Calculated properties

Formula  Symmetry  Case  Method  Result
hexagonal Hf2AsP  P6_3/mmc  (11-20) face, film 5.5 angstroms in thickness  r²SCAN  D(E) averaged from about 0.2 eV below to about 0.2 eV above E_F 0.359 states/eV per atom
tetragonal VCo4Ga3  I4/mmm  (100) face, film 4.0 angstroms in thickness  GGA-PBEsol  D(E) averaged from about 0.2 eV below to about 0.2 eV above E_F 1.012 states/eV per atom; largest local spin magnetic moment μ_spin 0.000 μ_B; spin polarization P close to the Fermi level -5.13 %